Computed values

With rMGGAC, we obtain for W3VSe7Te [P3m1] a N(E) within ~0.4 eV of EF of 0.091 states/eV per atom, a degree of spin polarisation around EF of -34.30 % and a largest on-site spin moment of 1.078 μB.
With BLYP, we obtain for In2AgCuBa4O8 [I4/mmm] a N(E) within ~0.4 eV of EF of 0.340 states/eV per atom.
With rev-vdW-DF2, we obtain for HfTi2PtSe8 [P2/m] (+2.4% shear strain between [100] and [010]) a N(E) within ~0.4 eV of EF of 0.364 states/eV per atom, a strain energy per atom of 1.467 meV atom⁻¹ and a shear stress of 0.858 GPa.
Calculations on Cr3Se4 [P-1] with TM yield a N(E) within ~0.4 eV of EF of 0.450 states/eV per atom and a largest on-site spin moment of 2.998 μB. Measurements on Cr3Se4 (C2/m) find an ordered moment of 3 μB (for Cr, 4.2 K, Cr II site).
Calculations on Cu2SrO3 [Pmmn] (at a pressure of 10 GPa) with r²SCAN yield a N(E) within ~0.4 eV of EF of 0.290 states/eV per atom.
With r²SCAN, we obtain for AgPt6Fe [I4/mmm] a N(E) within ~0.4 eV of EF of 0.885 states/eV per atom and a largest on-site spin moment of 3.516 μB.
Calculations on Sc6P4SeS [C2] with WC yield a N(E) within ~0.4 eV of EF of 0.314 states/eV per atom.
Calculations on In8CuAgNi2 [P422] with r2SCAN+rVV10 yield a N(E) within ~0.4 eV of EF of 0.413 states/eV per atom.
With rMS-RPBEl, we obtain for SnPb5Se4Te2 [Pm] a N(E) within ~0.4 eV of EF of 0.244 states/eV per atom.
Calculations on PdCaSi [P21/c] with r²SCAN yield a N(E) within ~0.4 eV of EF of 0.360 states/eV per atom, a Hill shear modulus of 35.20 GPa, a polycrystalline Young's modulus (Hill) of 90.02 GPa, an isotropic Poisson ratio (VRH) of 0.279, an isotropic aggregate VP of 4.824 km/s and a speed of sound (shear waves, polycrystal) of 2.672 km/s.
With GGA-PBEsol, we obtain for CoPtPd6Si8 [Pm] (on the lattice of CoPtNi6Si8) a N(E) within ~0.4 eV of EF of 0.210 states/eV per atom.
With rev-vdW-DF2, we obtain for WTaSSe3 [P-3m1] (at a pressure of 6 GPa) a N(E) within ~0.4 eV of EF of 0.344 states/eV per atom.